| crystal | space group | functional | result |
|---|---|---|---|
| tetragonal YZr2Nb | P4/mmm | DFT (r2SCAN) | Y 4d partial density of states at the Fermi level per eV per Y atom 1.12; Zr 4d partial density of states at the Fermi level per eV per Zr atom 1.04; Nb 4d partial density of states at the Fermi level per eV per Nb atom 0.94 |
| monoclinic Cs3NpCl8 | Cc | r²SCAN+U | calculated bandgap 0.5 eV |